Relaxed structures from a DFT study of Bi on Ge's site next to interstitial F in Ge (Fd-3m)

They can include metastable forms and reference structures, such as a clean host or a free molecule. Learned potentials proposed many of the starting structures, and made any amorphous part.

A periodic cell (BiFGe255), relaxed in HSE06:
257
Lattice="-11.372 11.372 11.372 11.372 -11.372 11.372 11.372 11.372 -11.372" pbc="T T T"
Ge 7.112 7.106 -7.107
Ge 12.792 7.122 -7.122
Ge 9.951 9.951 -7.108
Ge 7.119 12.796 -7.098
Ge 8.531 5.686 -5.686
Ge 14.21 5.707 -5.708
Ge 5.705 8.52 -5.662
Ge 11.371 8.531 -5.688
Ge 8.536 11.372 -5.681
Ge 5.686 14.216 -5.686
Ge 7.107 4.265 -4.266
Ge 12.781 4.299 -4.3
Ge 18.475 4.261 -4.261
Ge 4.266 7.102 -4.256
Ge 9.945 7.114 -4.264
Ge 7.117 9.955 -4.253
Ge 4.266 12.796 -4.263
Ge 14.207 2.894 -2.895
Ge 11.367 5.694 -2.851
Ge 2.842 2.833 -2.834
Ge 8.528 2.844 -2.844
Ge 5.687 5.682 -2.838
Ge 2.846 8.528 -2.838
Ge 8.532 8.533 -2.837
Ge 5.685 11.372 -2.842
Ge 2.842 14.215 -2.842
Ge 8.525 14.21 -2.845
Ge 5.68 17.054 -2.845
Ge 12.724 1.49 -1.491
Ge 1.418 1.418 -1.418
Ge 7.105 1.424 -1.424
F 15.632 1.417 -1.417
Ge 18.507 1.427 -1.427
Ge 4.262 4.262 -1.42
Ge 9.94 4.277 -1.425
Ge 15.641 4.293 -1.427
Ge 1.423 7.11 -1.419
Ge 7.104 7.113 -1.421
Ge 12.787 7.112 -1.424
Ge 4.264 9.953 -1.42
Ge 9.952 9.953 -1.418
Ge 1.423 12.794 -1.42
Ge 7.104 12.792 -1.421
Ge 4.262 15.634 -1.421
Ge 1.423 18.481 -1.418
Ge 14.518 0.304 -0.304
Ge 2.841 0.001 -0.001
Ge 8.518 -0.003 0.002
Ge 19.917 0.006 -0.006
Ge -0.001 2.845 0.001
Ge 5.684 2.843 0
Ge 11.35 2.858 0.008
Ge 17.109 2.894 0.007
Ge 2.842 5.685 0
Ge 8.523 5.694 -0.001
Ge 14.22 5.702 -0.006
Ge 0.008 8.538 0.001
Ge 5.684 8.531 0.001
Ge 11.371 8.531 0
Ge 2.843 11.373 0.001
Ge 8.527 11.372 0
Ge 0.001 14.214 0.001
Ge 5.676 14.206 0
Ge 2.842 17.057 0
Ge 0.002 19.9 0
Bi 12.875 -1.341 1.34
Ge 1.42 -1.417 1.417
Ge 7.096 -1.422 1.422
Ge 18.486 -1.415 1.415
Ge -1.418 1.423 1.427
Ge 4.262 1.422 1.419
Ge 9.912 1.448 1.426
Ge 1.421 4.265 1.422
Ge 7.095 4.275 1.417
Ge 12.799 4.272 1.415
Ge -1.408 7.122 1.422
Ge 4.26 7.11 1.419
Ge 9.95 7.108 1.42
Ge 1.425 9.955 1.422
Ge 7.107 9.95 1.421
Ge -1.42 12.789 1.418
Ge 4.26 12.79 1.424
Ge 1.42 15.637 1.421
Ge 7.091 15.621 1.423
Ge -1.421 18.48 1.42
Ge 15.705 1.49 1.49
Ge 2.841 -2.834 2.834
Ge 8.512 -2.845 2.845
Ge 19.9 -2.841 2.84
Ge 0.002 0 2.843
Ge 5.68 0.004 2.844
Ge 2.841 2.842 2.841
Ge -2.835 2.85 2.847
Ge 0.001 5.688 2.843
Ge 5.679 5.689 2.839
Ge 11.373 5.686 2.84
Ge -2.842 8.531 2.843
Ge 2.842 8.529 2.84
Ge 8.53 8.528 2.841
Ge -0.001 11.372 2.84
Ge 5.687 11.371 2.843
Ge -2.84 14.208 2.839
Ge 2.841 14.217 2.843
Ge 8.53 14.211 2.838
Ge -0.001 17.06 2.841
Ge 5.681 17.06 2.838
Ge 17.072 -0.009 2.864
Ge 8.504 2.863 2.852
Ge 14.206 2.858 2.864
Ge 14.293 -2.955 2.955
Ge 11.26 0.078 2.954
Ge 9.964 9.949 4.25
Ge 7.1 -4.269 4.269
Ge 12.776 -4.309 4.309
Ge 4.261 -1.419 4.262
Ge 9.906 -1.438 4.308
Ge 15.662 -1.426 4.302
Ge 1.423 1.418 4.262
Ge 7.098 1.423 4.269
Ge 12.788 1.448 4.302
Ge -1.415 4.264 4.269
Ge 4.263 4.261 4.259
Ge 9.949 4.27 4.265
Ge 15.639 4.277 4.274
Ge -4.266 7.114 4.269
Ge 1.422 7.108 4.263
Ge 7.106 7.103 4.257
Ge 12.794 7.108 4.264
Ge 4.266 9.945 4.26
Ge -1.422 9.951 4.263
Ge 1.415 12.795 4.26
Ge 7.114 12.792 4.259
Ge -1.427 15.636 4.257
Ge 4.262 15.644 4.259
Ge 8.524 -5.69 5.69
Ge 14.218 -5.713 5.712
Ge 5.681 -2.839 5.684
Ge 11.369 -2.845 5.702
Ge 2.842 0 5.687
Ge 8.502 0.004 5.712
Ge 14.212 -0.003 5.696
Ge 0.003 2.836 5.683
Ge 5.68 2.845 5.689
Ge 11.362 2.863 5.71
Ge -2.844 5.686 5.683
Ge 2.843 5.681 5.678
Ge 8.528 5.689 5.686
Ge 14.215 5.694 5.691
Ge 0.002 8.531 5.686
Ge 5.693 8.524 5.678
Ge 11.373 8.528 5.684
Ge -2.849 11.372 5.678
Ge 2.848 11.378 5.669
Ge 8.55 11.368 5.664
Ge -5.685 14.21 5.689
Ge -0.005 14.222 5.678
Ge 5.688 14.218 5.668
Ge 12.791 -7.124 7.123
Ge 4.262 -4.259 7.1
Ge 9.945 -4.269 7.114
Ge 1.42 -1.421 7.107
Ge 7.091 -1.424 7.123
Ge 12.792 -1.422 7.118
Ge -1.417 1.421 7.11
Ge 4.262 1.42 7.11
Ge 9.945 1.423 7.116
Ge -4.264 4.265 7.107
Ge 1.425 4.253 7.097
Ge 7.107 4.264 7.106
Ge 12.797 4.275 7.119
Ge -7.109 7.113 7.11
Ge -1.423 7.106 7.102
Ge 4.267 7.098 7.095
Ge 9.957 7.103 7.108
Ge 7.142 9.938 7.072
Ge -4.277 9.955 7.097
Ge 1.427 9.957 7.1
Ge -7.11 12.792 7.11
Ge -1.432 12.796 7.095
Ge 4.269 12.799 7.079
Ge 8.546 -8.526 8.526
Ge 5.688 -5.668 8.526
Ge 11.376 -5.684 8.533
Ge 2.841 -2.843 8.527
Ge 8.53 -2.839 8.533
Ge 0.001 -0.001 8.53
Ge 5.676 0 8.538
Ge 11.37 0.004 8.534
Ge 2.842 2.841 8.529
Ge 8.525 2.845 8.534
Ge -0.01 5.661 8.509
Ge 5.686 5.685 8.528
Ge 11.375 5.689 8.535
Ge -8.531 8.531 8.53
Ge -2.868 8.52 8.509
Ge 2.834 8.508 8.514
Ge 8.537 8.524 8.521
Ge -5.688 11.372 8.529
Ge -0.022 11.363 8.514
Ge 5.737 11.365 8.477
Ge 1.423 1.419 9.95
Ge -1.427 4.256 9.948
Ge 4.266 4.262 9.948
Ge -4.274 7.102 9.948
Ge 1.416 7.07 9.924
Ge 7.119 7.098 9.947
Ge -1.46 9.946 9.924
Ge 4.333 9.882 9.882
Ge 9.954 9.945 9.948
Ge -7.11 9.953 9.95
Ge 9.955 -7.1 9.952
Ge 7.114 -4.259 9.952
Ge 4.26 -1.425 9.954
Ge 9.952 -1.419 9.952
Ge 7.104 1.42 9.952
Ge 9.955 4.261 9.951
Ge -0.112 8.417 11.293
Ge 8.55 -5.665 11.376
Ge 5.687 -2.843 11.373
Ge 2.843 -0.001 11.371
Ge 8.527 0 11.372
Ge -0.002 2.838 11.368
Ge 5.685 2.841 11.372
Ge -2.87 5.659 11.367
Ge 2.84 5.676 11.374
Ge 8.536 5.68 11.371
Ge -5.692 8.528 11.368
Ge 5.7 8.508 11.381
Ge 7.142 -7.073 12.805
Ge 4.266 -4.26 12.799
Ge 1.425 -1.423 12.789
Ge 7.107 -1.421 12.793
Ge -1.42 1.419 12.791
Ge 4.264 1.419 12.791
Ge 1.42 4.254 12.794
Ge 7.118 4.252 12.789
Ge -7.11 7.11 12.791
Ge -1.466 7.063 12.809
Ge 4.29 7.07 12.798
Ge 5.693 -5.678 14.219
Ge 2.842 -2.841 14.215
Ge 0.008 -0.001 14.205
Ge 5.684 -0.001 14.213
Ge 2.846 2.838 14.216
Ge -0.003 5.67 14.217
Ge 5.705 5.661 14.224
Ge 4.26 -1.419 15.634
Ge 1.423 1.419 15.634
Ge 7.104 1.421 15.631
Ge -1.427 4.258 15.641
Ge 4.266 4.256 15.641
Ge 5.679 -2.839 17.055
Ge 2.842 0 17.059
Ge 0.004 2.839 17.056
Ge 1.421 -1.422 18.479
Ge -1.417 1.42 18.472
Ge -0.001 -0.002 19.899

A periodic cell (BiFGe255), relaxed in r2SCAN:
257
Lattice="-11.3521 11.3521 11.3521 11.3521 -11.3521 11.3521 11.3521 11.3521 -11.3521" pbc="T T T"
Ge 7.1 7.094 -7.094
Ge 12.769 7.11 -7.11
Ge 9.933 9.934 -7.095
Ge 7.107 12.774 -7.085
Ge 8.516 5.676 -5.675
Ge 14.185 5.698 -5.698
Ge 11.351 8.516 -5.677
Ge 8.521 11.353 -5.67
Ge 5.676 14.191 -5.675
Ge 5.696 8.505 -5.65
Ge 7.094 4.258 -4.257
Ge 12.757 4.294 -4.294
Ge 18.443 4.253 -4.253
Ge 9.927 7.102 -4.256
Ge 4.258 12.773 -4.254
Ge 4.258 7.09 -4.248
Ge 7.106 9.937 -4.244
Ge 14.182 2.892 -2.892
Ge 2.837 2.828 -2.828
Ge 8.513 2.839 -2.839
Ge 5.677 5.672 -2.832
Ge 11.346 5.685 -2.845
Ge 2.841 8.513 -2.833
Ge 8.517 8.518 -2.83
Ge 5.675 11.352 -2.836
Ge 2.837 14.189 -2.836
Ge 8.509 14.184 -2.839
Ge 5.67 17.024 -2.839
Ge 12.703 1.489 -1.489
Ge 1.415 1.415 -1.414
Ge 7.092 1.421 -1.421
F 15.607 1.417 -1.417
Ge 18.477 1.425 -1.425
Ge 4.255 4.254 -1.417
Ge 9.922 4.269 -1.421
Ge 15.615 4.287 -1.425
Ge 1.421 7.097 -1.416
Ge 7.091 7.1 -1.418
Ge 12.764 7.1 -1.42
Ge 4.257 9.935 -1.417
Ge 9.935 9.936 -1.414
Ge 1.42 12.772 -1.417
Ge 7.092 12.769 -1.417
Ge 4.255 15.606 -1.417
Ge 1.421 18.449 -1.414
Ge 14.491 0.301 -0.301
Ge 2.836 0 0
Ge 8.503 -0.003 0.003
Ge 19.882 0.006 -0.005
Ge 0 2.84 0.002
Ge 5.674 2.837 0
Ge 11.33 2.852 0.008
Ge 17.082 2.892 0.008
Ge 2.837 5.675 0.001
Ge 8.508 5.684 0
Ge 14.195 5.693 -0.005
Ge 0.009 8.524 0.002
Ge 5.674 8.516 0.002
Ge 11.351 8.516 0.001
Ge 2.838 11.353 0.002
Ge 8.512 11.352 0
Ge 0.001 14.188 0.002
Ge 5.665 14.18 0
Ge 2.837 17.027 0
Ge 0.002 19.866 0.001
Bi 12.852 -1.337 1.338
Ge 1.417 -1.415 1.415
Ge 7.084 -1.419 1.42
Ge 18.453 -1.413 1.413
Ge -1.415 1.421 1.425
Ge 4.254 1.42 1.417
Ge 9.893 1.447 1.424
Ge 1.418 4.258 1.42
Ge 7.082 4.268 1.415
Ge 12.777 4.264 1.413
Ge -1.405 7.11 1.421
Ge 4.252 7.097 1.417
Ge 9.933 7.096 1.419
Ge 1.423 9.937 1.421
Ge 7.095 9.933 1.419
Ge -1.418 12.767 1.417
Ge 4.252 12.767 1.423
Ge 1.418 15.61 1.419
Ge 7.078 15.592 1.421
Ge -1.419 18.448 1.419
Ge 15.679 1.489 1.487
Ge 2.836 -2.828 2.829
Ge 8.497 -2.84 2.841
Ge 19.865 -2.836 2.836
Ge 0.002 0 2.839
Ge 5.67 0.004 2.839
Ge -2.83 2.846 2.844
Ge 2.836 2.836 2.836
Ge 8.487 2.859 2.847
Ge 0.001 5.678 2.839
Ge 5.668 5.679 2.834
Ge 11.354 5.676 2.836
Ge -2.837 8.516 2.839
Ge 2.837 8.514 2.836
Ge 8.515 8.513 2.837
Ge -0.001 11.352 2.836
Ge 5.677 11.35 2.838
Ge -2.835 14.183 2.834
Ge 2.836 14.192 2.838
Ge 8.515 14.186 2.834
Ge -0.002 17.03 2.837
Ge 5.671 17.03 2.834
Ge 17.042 -0.008 2.86
Ge 14.181 2.853 2.86
Ge 14.273 -2.954 2.954
Ge 11.236 0.084 2.954
Ge 7.093 7.09 4.25
Ge 9.948 9.932 4.242
Ge 7.088 -4.262 4.262
Ge 12.755 -4.303 4.303
Ge 4.254 -1.416 4.255
Ge 9.887 -1.435 4.303
Ge 15.637 -1.424 4.297
Ge 1.421 1.415 4.255
Ge 7.085 1.421 4.263
Ge 12.766 1.447 4.297
Ge -1.412 4.256 4.263
Ge 4.256 4.254 4.252
Ge 9.931 4.262 4.258
Ge 15.611 4.269 4.267
Ge -4.259 7.102 4.263
Ge 1.419 7.096 4.257
Ge 12.771 7.096 4.257
Ge -1.419 9.934 4.257
Ge 4.258 9.927 4.253
Ge 1.412 12.773 4.253
Ge 7.102 12.769 4.251
Ge -1.425 15.608 4.25
Ge 4.254 15.617 4.251
Ge 8.509 -5.68 5.681
Ge 14.194 -5.704 5.704
Ge 5.671 -2.833 5.675
Ge 11.349 -2.84 5.692
Ge 2.837 0 5.678
Ge 8.486 0.004 5.704
Ge 14.187 -0.003 5.687
Ge 0.003 2.831 5.673
Ge 5.67 2.84 5.68
Ge 11.342 2.859 5.703
Ge -2.839 5.676 5.674
Ge 2.838 5.67 5.668
Ge 8.513 5.679 5.677
Ge 14.19 5.684 5.682
Ge 0.002 8.517 5.677
Ge 5.683 8.509 5.668
Ge 11.353 8.513 5.675
Ge 8.536 11.348 5.654
Ge -2.844 11.353 5.668
Ge 2.843 11.358 5.66
Ge -5.675 14.184 5.68
Ge -0.006 14.198 5.668
Ge 5.679 14.194 5.658
Ge 12.769 -7.112 7.112
Ge 4.254 -4.251 7.088
Ge 9.928 -4.262 7.102
Ge 1.418 -1.419 7.095
Ge 7.078 -1.421 7.112
Ge 12.77 -1.419 7.106
Ge -1.414 1.418 7.099
Ge 4.255 1.418 7.098
Ge 9.927 1.421 7.104
Ge 1.423 4.244 7.084
Ge -4.257 4.258 7.096
Ge 7.095 4.257 7.095
Ge 12.775 4.268 7.108
Ge -7.097 7.1 7.099
Ge -1.421 7.094 7.09
Ge 4.259 7.085 7.083
Ge 9.94 7.09 7.096
Ge -4.27 9.937 7.084
Ge 1.425 9.94 7.089
Ge 7.131 9.92 7.058
Ge -7.097 12.769 7.098
Ge -1.43 12.774 7.083
Ge 4.262 12.777 7.065
Ge 8.532 -8.511 8.511
Ge 5.679 -5.657 8.511
Ge 11.356 -5.674 8.519
Ge 2.836 -2.838 8.513
Ge 8.515 -2.833 8.519
Ge 0.001 -0.001 8.516
Ge 5.665 0 8.524
Ge 11.35 0.004 8.52
Ge 2.837 2.836 8.515
Ge 8.51 2.84 8.52
Ge -0.01 5.65 8.493
Ge 5.676 5.675 8.513
Ge 11.356 5.679 8.522
Ge -8.516 8.516 8.516
Ge -2.865 8.505 8.493
Ge 2.829 8.493 8.5
Ge 8.522 8.509 8.507
Ge -0.022 11.344 8.5
Ge 5.73 11.344 8.46
Ge -5.678 11.352 8.515
Ge 9.938 -7.088 9.935
Ge 7.102 -4.251 9.935
Ge 4.252 -1.422 9.938
Ge 9.935 -1.416 9.936
Ge 1.42 1.417 9.933
Ge 7.092 1.418 9.935
Ge -1.425 4.248 9.931
Ge 4.258 4.255 9.931
Ge 9.938 4.254 9.934
Ge -4.267 7.09 9.931
Ge 1.414 7.056 9.905
Ge 7.107 7.085 9.931
Ge -7.098 9.935 9.933
Ge -1.459 9.928 9.905
Ge 4.327 9.865 9.863
Ge 9.937 9.927 9.932
Ge -0.002 2.833 11.349
Ge -2.867 5.648 11.348
Ge -0.117 8.398 11.269
Ge -5.682 8.513 11.349
Ge 8.536 -5.654 11.357
Ge 5.677 -2.838 11.354
Ge 2.838 -0.001 11.352
Ge 8.512 0 11.353
Ge 5.675 2.836 11.352
Ge 2.835 5.666 11.355
Ge 8.521 5.67 11.352
Ge 5.69 8.493 11.36
Ge 7.131 -7.058 12.785
Ge 4.258 -4.252 12.777
Ge 1.423 -1.42 12.767
Ge 7.095 -1.419 12.772
Ge -1.418 1.417 12.769
Ge 4.257 1.417 12.769
Ge 1.418 4.246 12.772
Ge 7.106 4.244 12.767
Ge -1.465 7.05 12.787
Ge -7.098 7.097 12.769
Ge 4.285 7.056 12.776
Ge 5.683 -5.667 14.196
Ge 2.837 -2.836 14.191
Ge 0.009 -0.001 14.181
Ge 5.674 -0.001 14.188
Ge 2.841 2.833 14.192
Ge 5.696 5.65 14.2
Ge -0.003 5.66 14.193
Ge 4.252 -1.416 15.607
Ge 1.421 1.417 15.607
Ge 7.091 1.418 15.604
Ge 4.258 4.248 15.615
Ge -1.424 4.25 15.614
Ge 5.668 -2.834 17.025
Ge 2.837 0 17.03
Ge 0.004 2.834 17.027
Ge 1.418 -1.42 18.447
Ge -1.414 1.417 18.44
Ge 0 -0.002 19.865
